| Formula | Case | Theory | Remark | Result |
|---|---|---|---|---|
| methylated amorphous SiO2 (a model of SiOCH), with 2.8 Si-CH3 and 1.4 OH per nm², carrying the product of O-H* + Ru(EtCp)(NC4H4) → O-Ru(EtCp)* + pyrrole | reaction Ru(EtCp)* + H2 → RuH(EtCp)* + H* (with that H on an atom that held the fragment), 10 Pa gas pressure, 1.45 nm² cell | transition-state theory on r2SCAN+rVV10 | not checked against measurements; one patch of a glass that a learned potential made; the reference surface relaxed to a lower form; the slab may have a lower form | activation energy for reaction out of the adsorbed state from the Arrhenius equation at 250 °C 1.01 eV; lg(A/s⁻¹) for the forward reaction of the adsorbed reactant, T = 250 °C 13.0; log10 k_fwd (k_fwd in s⁻¹, adsorbed reactant) at 250 °C 3.3; log10 of the forward rate per site in s⁻¹ at 250 °C, ignoring the reverse reaction -2.1 |
| W(110) (clean surface) | reaction [C4H9S]* + WOCl4 → Cl* + [C4H9S]WOCl3 at a full inhibitor layer of butanethiol (bound by BuSH → C4H9S* + ½ H2; 6.1 per nm²), cell footprint 1.48 nm² | r2SCAN+rVV10 | not checked against measurements | reaction energy to the adsorbed products, relative to the separated reactants 0.27 eV; overall reaction energy, separated reactants to separated products 1.30 eV |
| bare c-TaN(100) (distorted) | reaction Ru(acac)3 → Ru(acac)2* + acac* (Ru(acac)3 = tris(acetylacetonato)ruthenium), cell footprint 1.54 nm² | RPBE//r2SCAN+rVV10 | r2SCAN+rVV10 missed its lab check on barriers; crowded by its periodic images; from a constrained structure, not a true saddle; its electronic state is in doubt; the adsorbed molecule has a nearly broken bond; the ideal slab's distortion is peculiar to this cell | Ea from the adsorbed state 0.26 eV |
| Si(100)-(2×1), with one NH2 and one H on each dimer, and every NH2 on the same side of the row | tricarbonyl(trimethylenemethane)ruthenium adsorbed on a full inhibitor layer of butanethiol (bound by BuSH + NH2* → C4H9S* + NH3; 3.4 per nm²), less one molecule per cell,, 1.18 nm² cell | r2SCAN+rVV10 | - | shortest distance from the molecule's H to an inhibitor's S 2.74 Å; vertical distance of the precursor's Ru above the undisturbed layer's highest heavy atom 0.7 Å |
| chlorinated monoclinic HfO2(-111), with 2.3 terminal Cl and 6.9 bridging Cl per nm² | reaction Cl* + Hf(NMe2)4 → NMe2* + HfCl(NMe2)3 (Hf(NMe2)4 = tetrakis(dimethylamido)hafnium), 1.31 nm² cell | HSE06-D3(BJ)//r2SCAN+rVV10 | not checked against measurements; includes the strain of a crowded layer | reaction energy to the adsorbed products, relative to the separated reactants -0.85 eV; overall reaction energy, separated reactants to separated products -0.04 eV; by-product desorption energy 0.81 eV |
| Mo(110) with a (2×1) array of threefold-coordinated O adatoms at a coverage of 0.5 ML | full inhibitor layer of aniline (bound by aniline → C6H6N* + ½ H2), 1.82 nm² supercell, coverage of 3.9 molecules/nm² | r2SCAN+rVV10 | - | maximum gap diameter in the layer after loss of its most weakly bound molecule 2.1 Å; fractional coverage based on van der Waals radii 0.95; diameter of the largest gap in the layer 1.2 Å; mean top-atom height of the adsorbed molecules above the surface 5.0 Å |
| model Ru native oxide: disordered RuO₂ overlayer on Ru(0001), 3.8 OH per nm² | reaction Ru(chd)(CO)3 → C9H7O3Ru* + H* (by C-H scission; Ru(chd)(CO)3 = tricarbonyl(1,3-cyclohexadiene)ruthenium), cell footprint 1.57 nm² | r2SCAN+rVV10 | one patch of a glass that a learned potential made | r(H–O) for the bond formed, product structure 1.01 Å |
| a-MoO₃ with 4.1 OH/nm² (Mo native oxide model) | reaction [C2H5O]* + HfCl4 → Cl* + [C2H5O]HfCl3 at a full inhibitor layer of ethanol (bound by EtOH + OH* → C2H5O* + H2O; 3.4 per nm²), 10 Pa gas pressure, 1.46 nm² cell | transition-state theory on HSE06-D3(BJ)//r2SCAN+rVV10 | not checked against measurements; one patch of a glass that a learned potential made; with estimated vibrations | Arrhenius activation energy of the gaseous product's desorption step, 250 °C 1.01 eV; log10 of the rate coefficient for desorption of the gaseous product in s⁻¹ at 250 °C 9.8 |
| Pt(111) (clean surface) | reaction Ru(acac)2(CO)2 → Ru(acac)2(CO)* + CO* (Ru(acac)2(CO)2 = bis(acetylacetonato)dicarbonylruthenium), 10 Pa gas pressure, 1.67 nm² cell | transition-state theory on rev-vdW-DF2//r2SCAN+rVV10 | this method missed its lab check on sticking probabilities; the adsorbed molecule has a nearly broken bond; with estimated vibrations | log10 k_fwd (k_fwd in s⁻¹, adsorbed reactant) at 250 °C 4.4 |
| β-Si₃N₄(0001) surface with 6.0 Cl atoms and 6.0 NH groups per nm² | reaction Cl* + MoF6 → F* + MoF5Cl, cell footprint 1.50 nm² | r2SCAN+rVV10 | not checked against measurements | reaction energy to the adsorbed products, relative to the separated reactants -0.72 eV; overall reaction energy, separated reactants to separated products -0.39 eV; by-product desorption energy 0.33 eV |
| clean TiN(100) surface | reaction [C11H19O2]* + Mo(CO)6 → [C11H19O2]Mo(CO)5* + CO at a full inhibitor layer of 2,2,6,6-tetramethyl-3,5-heptanedione (enol) (bound by Hthd → C11H19O2* + ½ H2; 1.7 per nm²), cell footprint 1.78 nm² | rev-vdW-DF2//r2SCAN+rVV10 | not checked against measurements; from a constrained structure, not a true saddle; its electronic state is in doubt | Ea from the adsorbed state 2.57 eV |
| Cu(111) (clean surface) | tricarbonyl(1,3-cyclohexadiene)ruthenium adsorbed on a full inhibitor layer of 3-hexyne (bound by hexyne → C6H9* + ½ H2; 2.7 per nm²), cell footprint 1.48 nm² | rev-vdW-DF2//r2SCAN+rVV10 | not checked against measurements | molecular ΔE_ads (negative for binding) -0.40 eV |
| Rh(111) (clean surface) | RuO4 adsorbed, 10 Pa gas pressure, 0.99 nm² cell | transition-state theory on optB88-vdW//r2SCAN+rVV10 | not checked against measurements; a bond of the adsorbed molecule is much longer than in the gas; its electronic state is in doubt; r2SCAN+rVV10's magnetism here may be an artefact | log10 θ_mol,eq (fractional, non-reactive) at 250 °C 0.0 |
| wurtzite-phase ZnO(0001) hydroxylated to a coverage of 5.6 bridge-bonded OH per nm² | tetrakis(ethylmethylamido)hafnium adsorbed, cell footprint 1.08 nm² | r2SCAN+rVV10 | not checked against measurements; includes a rearrangement of the surface; the polar slab has an unscreened field | molecular ΔE_ads (negative for binding) -3.34 eV |
| Co(0001) (clean surface) | reaction [C4H9S]* + CoCp(CO)2 → [C4H9S]Co(C5H5)(CO)* + CO (CoCp(CO)2 = dicarbonyl(cyclopentadienyl)cobalt) at a full inhibitor layer of butanethiol (bound by BuSH → C4H9S* + ½ H2; 6.1 per nm²), 10 Pa gas pressure, 1.47 nm² cell | transition-state theory on optB88-vdW//r2SCAN+rVV10 | not checked against measurements; from a constrained structure, not a true saddle; with estimated vibrations | log10 k_fwd (k_fwd in s⁻¹, adsorbed reactant) at 250 °C -34.0 |
| bare Ru(0001) | reaction TiI4 → TiI3* + I* at a full inhibitor layer of aniline (bound by aniline → C6H6N* + ½ H2; 1.9 per nm²), 1.57 nm² cell | rev-vdW-DF2//r2SCAN+rVV10 | not checked against measurements; from a constrained structure, not a true saddle; other bonds change too; the inhibitors move aside, over an unknown barrier | transition-state energy relative to the separated reactants -4.18 eV |
| amorphous InGaZnO₄ with 6.9×10¹⁴ OH/cm² | reaction O-H* + Ru(PhEt)(Et-chd) → O-Ru(PhEt)(Et-chd·H)* (Ru(PhEt)(Et-chd) = (1-ethyl-1,4-cyclohexadiene)(ethylbenzene)ruthenium), 10 Pa gas pressure, 1.16 nm² cell | transition-state theory on r2SCAN+rVV10 | this method missed its lab check on sticking probabilities; a lower path may exist; crowded by its periodic images; one patch of a glass that a learned potential made; the product can fall back, so it assumes a further step that takes 1 s; the slab has a lower form | log10 of net reaction events per site per second at 150 °C, disregarding competing reactions -4.9; log10 of net reaction events per site per second at 250 °C, disregarding competing reactions -7.0; log10 of net reaction events per site per second at 350 °C, disregarding competing reactions -8.5; log10 of net reaction events per site per second at 450 °C, disregarding competing reactions -9.6 |
| amorphous TiO2 with 4.1 OH per nm², carrying the product of O-H* + Ru(PhEt)(Et-chd) → O-Ru(PhEt)(Et-chd·H)* | reaction Ru(PhEt)(Et-chd·H)* + H2 → Ru(Et-chd·H)(H2)* + PhEt (with the co-reactant's H-H bond parted), 1.46 nm² cell, gas at 10 Pa | transition-state theory on HSE06-D3(BJ)//r2SCAN+rVV10 | not checked against measurements; a lower path may exist; an approximate top, which may be no true saddle; one patch of a glass that a learned potential made; the precursor's own reaction is doubtful | activation energy for reaction out of the adsorbed state from the Arrhenius equation at 250 °C 1.24 eV; log10 k_fwd (k_fwd in s⁻¹, adsorbed reactant) at 250 °C -0.1; log10 of the reactive sticking coefficient at 250 °C -12.4 |
| Co native oxide surface model: wurtzite CoO(0001), 5.7 OH/nm², all bridging | reaction O-H* + Ru(tmm)(CO)3 → O-Ru(CO)3(tmm·H)* (Ru(tmm)(CO)3 = tricarbonyl(trimethylenemethane)ruthenium) at a full inhibitor layer of aniline (bound by aniline + OH* → C6H6N* + H2O; 3.6 per nm²), less one molecule per cell,, cell footprint 1.40 nm² | r2SCAN+rVV10 | not checked against measurements; other bonds change too | reaction energy to the adsorbed products, relative to the separated reactants -0.09 eV |
| Si0.5Ge0.5(100)-(2×1), with one H on each dimer atom | reaction PH2(tBu) → PH(tBu)* + H* (PH2(tBu) = (tert-butyl)phosphine), 1.22 nm² cell, gas at 10 Pa | transition-state theory on ωB97M-V//r2SCAN+rVV10 | r2SCAN+rVV10 missed its lab check on sticking probabilities; one random arrangement of the alloy; the product can fall back, so it assumes a further step that takes 1 s | log10 of net reaction events per site per second at 150 °C, disregarding competing reactions -9.4; log10 of net reaction events per site per second at 250 °C, disregarding competing reactions -8.8; log10 of net reaction events per site per second at 350 °C, disregarding competing reactions -9.4; log10 of net reaction events per site per second at 450 °C, disregarding competing reactions -9.9 |
| amorphous Al₂O₃ with 7.2×10¹⁴ OH/cm² | reaction O-H* + Hf(OiPr)4 → O-Hf(OiPr)3* + iPrOH (Hf(OiPr)4 = tetraisopropoxohafnium), 10 Pa gas pressure, 2.22 nm² cell | transition-state theory on optB88-vdW//r2SCAN+rVV10 | r2SCAN+rVV10 missed its lab check on sticking probabilities; a lower path may exist; includes a surface proton's move; one patch of a glass that a learned potential made; the slab has a lower form | activation energy for reaction out of the adsorbed state from the Arrhenius equation at 250 °C 0.27 eV; log10 k_fwd (k_fwd in s⁻¹, adsorbed reactant) at 250 °C 9.9 |
| SiC (4H polytype, (0001) surface, one OH bound to each top Si) | reaction O-H* + HfCp(NMe2)3 → O-Hf(NMe2)3* + CpH (HfCp(NMe2)3 = (cyclopentadienyl)tris(dimethylamido)hafnium), cell footprint 0.98 nm² | r2SCAN+rVV10 | on the hexagonally stacked one of this polytype's two terraces; the saddle may be that of another motion | dTS(H–C) of the bond formed in the reaction 1.12 Å; dTS(Hf–O) of the bond formed in the reaction 3.13 Å; O–H separation at the saddle point for the bond that breaks 1.99 Å; lower limit of the transition-state imaginary frequency 24 cm^-1 |
| model native oxide of W: a-WO₃, 4.1 OH nm⁻² | reaction MoO2(acac)2 → MoO2(acac)* + acac* (MoO2(acac)2 = bis(acetylacetonato)dioxomolybdenum), cell footprint 1.46 nm² | rev-vdW-DF2//r2SCAN+rVV10 | r2SCAN+rVV10 missed its lab check on barriers; a higher saddle may lie on the way; an approximate top, which may be no true saddle; one patch of a glass that a learned potential made | Ea from the adsorbed state 0.89 eV; transition-state energy relative to the separated reactants -0.42 eV |